Simulation summary

IrNi₇Ge₂Si₆ in Pm, #6, (001) in-plane biaxial strain of +1% by DFT (PBE) => maximum first-shell bond length around nickel 2.873 Å, lattice strain perpendicular to the (001) planes -0.984 %
MnP-type NiGe, +0.8% axial strain in the [100] direction by DFT (PBEsol) => maximum first-shell bond length around nickel 2.769 Å, mean transverse strain ε_trans -0.280 %
MnCoNi₂ in Pmmm, #47 by DFT (PBEsol) => maximum first-shell bond length around nickel 2.523 Å
Fe₃NiB₄ in Cm, #8, +0.5% axial strain in the [100] direction by DFT (PBE) => maximum first-shell bond length around nickel 2.239 Å, mean transverse strain ε_trans -0.150 %
Ni₄In₃Al₃ in P2/m, #10, -1.2% axial strain in the [100] direction by DFT (PBE) => maximum first-shell bond length around nickel 2.815 Å, mean transverse strain ε_trans 0.332 %
CoNiSi₄ in C2/m, #12, -2.4% axial strain in the [100] direction by DFT (PBEsol) => maximum first-shell bond length around nickel 2.337 Å, mean transverse strain ε_trans 0.694 %
Pt7NiGe2Si6 in Pm, +1.6% uniaxial strain along [100] by DFT-LDA => maximum first-shell bond length around nickel 2.860 Å, mean transverse strain ε_trans -0.512 %
FePtPdNi in Pmmm by DFT (PBE) => maximum first-shell bond length around nickel 2.726 Å
sarcopside-type Ni3P2O8 in P21/c, +1% uniaxial strain along [010] by DFT (PBEsol) => maximum first-shell bond length around nickel 2.149 Å, mean transverse strain ε_trans -0.281 %
ZrNiGe2 in Pmn21, +0.5% biaxial strain in the (001) plane by DFT (PBE) => maximum first-shell bond length around nickel 2.501 Å, lattice strain perpendicular to the (001) planes -0.410 %
PtNi5 in Cmmm, -1% uniaxial strain along [001] by DFT (PBE) => maximum first-shell bond length around nickel 2.595 Å, mean transverse strain ε_trans 0.377 %
NiCu in Pmmn, #59 by DFT (PBEsol) => maximum first-shell bond length around nickel 2.524 Å
Ni₂GeSi in Pmc2₁, #26, (001) in-plane biaxial strain of -2.4% by DFT (PBEsol) => maximum first-shell bond length around nickel 2.776 Å, lattice strain perpendicular to the (001) planes 3.054 %
Ni₃Sn₂ in Pnma, #62 by DFT (PBEsol) => maximum first-shell bond length around nickel 2.868 Å
Ni₃Sn₂Bi₂ in Cm, #8, +1% axial strain in the [100] direction by DFT (PBE) => maximum first-shell bond length around nickel 3.241 Å, mean transverse strain ε_trans -0.263 %
Fe₅Ni in Cmmm, #65 by DFT (PBE) => maximum first-shell bond length around nickel 2.488 Å
Ru7Ni3 in Amm2, +1.6% biaxial strain in the (100) plane by DFT (PBE) => maximum first-shell bond length around nickel 2.733 Å, lattice strain perpendicular to the (100) planes -0.932 %
PtNi₂ in P2/m, #10, (001) in-plane biaxial strain of +1.5% by DFT (PBEsol) => maximum first-shell bond length around nickel 2.743 Å, lattice strain perpendicular to the (001) planes -1.053 %
Ni₃Sn₄ in C2/m, #12, -1% axial strain in the [010] direction by DFT (PBE) => maximum first-shell bond length around nickel 2.801 Å, mean transverse strain ε_trans 0.356 %
CoNiCuSn in P2₁/m, #11, +0.75% axial strain in the [001] direction by DFT (PBE) => maximum first-shell bond length around nickel 2.934 Å, mean transverse strain ε_trans -0.262 %
HfNiSi₂ in Pmn2₁, #31, -0.75% axial strain in the [100] direction by DFT (PBE) => maximum first-shell bond length around nickel 2.624 Å, mean transverse strain ε_trans 0.287 %
Fe₆CoNi in Amm2, #38 by DFT (PBEsol) => maximum first-shell bond length around nickel 2.465 Å
B33 ZrNi by DFT (r2SCAN) => maximum first-shell bond length around nickel 2.788 Å
MnP-type NiSi in Pnma, #62, at 4.5 GPa by DFT (PBEsol) => maximum first-shell bond length around nickel 2.633 Å, ΔV/V0 -2.338 %